stannite-type Cu2CdGeTe4 was studied in r2SCAN meta-GGA, where its E_f equals -0.2 eV atom⁻¹. Al2SeS (space group R3m) was studied in SCAN+rVV10 (remark: doubtful: it relaxed to a cell whose proportions differ from the given one's by over 8%), where its E_f equals -0.6 eV atom⁻¹.